First-principles data

* cubic NbYCd2O6 in Fm-3m: r2SCAN0 theoretical direct band gap 1.662 eV